Calculated properties

SevenNet-0 (machine-learned potential) run on Mo12IrRh3 (space group Fm-3, No. 202) finished: mean atomic volume = 16 Å^3/atom
PBEsol run on RbLiCdSe2 (space group I-4m2) finished: mean atomic volume = 26 Å^3/atom
PET-OMat-S (machine-learned potential) run on FeMo4CoAl6 (space group Amm2, No. 38) finished: mean atomic volume = 15 Å^3/atom
rev-vdW-DF2 run on Ca2MnI6 (space group P-31m, No. 162), at 1 GPa finished: mean atomic volume = 36 Å^3/atom